Computed values

Within r2SCAN meta-GGA, La2ScHfP4 (space group P2/m) is found to have an incompressibility of 98 GPa.
Mg4Cu2Ga3 (space group C2/m) was studied in r2SCAN meta-GGA, where its incompressibility equals 64 GPa.
Within r2SCAN meta-GGA, ordered Zr0.5Ti0.5Cu (space group Fm-3m) is found to have an incompressibility of 129 GPa.
K6InTe4Cl (space group P63mc) was studied in r²SCAN+rVV10, where its incompressibility equals 16 GPa.
Within r2SCAN meta-GGA, CsUO2(SeO3)Cl (space group P21/c) is found to have an incompressibility of 15 GPa.
DyHg3 (space group P63/mmc) was studied in r2SCAN meta-GGA, where its incompressibility equals 71 GPa.
Hf3NiAl3Ge2 (space group P-62m) was studied in r2SCAN meta-GGA, where its incompressibility equals 138 GPa.
La6Mg5Sb (space group Cmmm) was studied in r2SCAN meta-GGA, where its incompressibility equals 38 GPa.
Within r²SCAN+rVV10, In4AlS6 (space group Cc) is found to have an incompressibility of 35 GPa.
FeZn3 (space group Pm-3m) was studied in r2SCAN meta-GGA, where its incompressibility equals 120 GPa.
ordered Mg0.5Hg0.5S (space group P-4m2) was studied in r2SCAN meta-GGA, where its incompressibility equals 59 GPa.
Within r2SCAN meta-GGA, Ti5CuSb3 (space group P63/mcm) is found to have an incompressibility of 129 GPa.